Calculated properties

crystal & space group & system & functional & ionization potential [eV] \\
\hline
In$_{4}$GeS$_{4}$(100) surface & Pa-3, no. 205 & outermost layer In, subsurface In and 2 S, from the bulk band edges & DFT-HSE06 & 6.11 \\
double perovskite Cs$_{2}$LiLuCl$_{6}$(100) surface & - & outermost layer half a plane of Cs$_{2}$Cl$_{2}$, subsurface LiLuCl$_{4}$, from the bulk band edges & r2SCAN+rVV10 & 6.42 \\
Sc2WO6 & P42/mnm & (100) surface, ending in O over 2 O, from the bulk band edges & DFT-HSE06 & 8.64 \\
ThRhSb & F-43m & (100) surface, ending in half a plane of Rh over ThSb, from the bulk band edges & DFT-HSE06 & 4.08 \\
RbCuCl$_{3}$(001) surface & C2/c, no. 15 & outermost layer Cl, subsurface Rb, from the bulk band edges & DFT-HSE06 & 7.05 \\
Ba$_{2}$SiP$_{2}$(010) surface & P2$_{1}$/c, no. 14 & outermost layer Ba, subsurface Ba and 2 P, from the bulk band edges & DFT-HSE06 & 2.34 \\
SrCu$_{2}$O$_{3}$(001) surface & Cmmm, no. 65 & outermost layer half a plane of Sr, subsurface Cu$_{2}$O$_{3}$, from the bulk band edges & DFT-r2SCAN & 1.98 \\
SnTe$_{2}$S$_{6}$(40-1) surface & C2/m, no. 12 & outermost layer S, subsurface Te, from the bulk band edges & r2SCAN+rVV10 & 5.80 \\